DFT results

We ran r2SCAN+rVV10 on Mg3PtGa3Ge2 (No. 189) and found that its computed band gap E_g is 0.00 eV.

When CrN (I4/mmm) is calculated with DFT-PBEsol, the magnetic moment is 0.00 μB per atom.

When Pd4Al3 (No. 71) is calculated with TM, the formation energy from the elements is -0.69 eV/atom.

When LiCaCoH6 (No. 216) (-2% biaxial strain in the (110) plane) is calculated with DFT-r2SCAN (remark: without LO-TO splitting), the top zone-centre optical mode is 1919 cm-1.